Crystal & Space group & Method & Volume [Å³/atom] \\
\hline
TiNiCuAl & F-43m, no. 216 & PET-OMat-S (machine-learned potential) & 13.1 \\